DFT results

AuAg3Sr2Sb4 (#115) by r2SCAN+rVV10 => CIE 1976 lightness 70, a* -3, CIELAB b* -8, C*ab 9
La6SbP3S2 (#12) by r2SCAN+rVV10 => CIE 1976 lightness 59, a* -2, CIELAB b* -4, C*ab 4
TaNi2Pt (I-4m2) by DFT (r2SCAN) => CIE 1976 lightness 80, a* -2, CIELAB b* 0.00, C*ab 2
Zn4Rh (#87) by DFT (r2SCAN) => CIE 1976 lightness 79, a* -1, CIELAB b* 5, C*ab 5
CeRhAsN (P4/nmm) by DFT (r2SCAN) => CIE 1976 lightness 74, a* -1, CIELAB b* 9, C*ab 9
Zr2Zn16Ga (R3m) by DFT (r2SCAN) => CIE 1976 lightness 79, a* 2, CIELAB b* -2, C*ab 2
InPd7P2Te2 (#139) by DFT (r2SCAN) => CIE 1976 lightness 86, a* -2, CIELAB b* 4, C*ab 5
Sr7Sb3O2 (#139) by r2SCAN+rVV10 => CIE 1976 lightness 56, a* -3, CIELAB b* -14, C*ab 14
CuIrSr3 (#59) by DFT (r2SCAN) => CIE 1976 lightness 73, a* 0.00, CIELAB b* 2, C*ab 2
Co2Y (#191) by DFT (r2SCAN) => CIE 1976 lightness 81, a* -2, CIELAB b* 0.00, C*ab 2
Ga2Pd2MgLa (#164) by DFT (r2SCAN) => CIE 1976 lightness 80, a* 2, CIELAB b* 11, C*ab 11
CaScZrIr2 (I-4m2) by DFT (r2SCAN) => CIE 1976 lightness 74, a* -1, CIELAB b* 5, C*ab 5
CaMg6Ag4 (P-6m2) by DFT (r2SCAN) => CIE 1976 lightness 91, a* 2, CIELAB b* 6, C*ab 6
Sn4As3P (#123) by DFT (r2SCAN) => CIE 1976 lightness 89, a* -2, CIELAB b* 0.00, C*ab 2
Ir2Ti2Sr (#139) by DFT (r2SCAN) => CIE 1976 lightness 73, a* 1, CIELAB b* 1, C*ab 2
Bi2AuY (#139) by r2SCAN+rVV10 => CIE 1976 lightness 85, a* -2, CIELAB b* 1, C*ab 3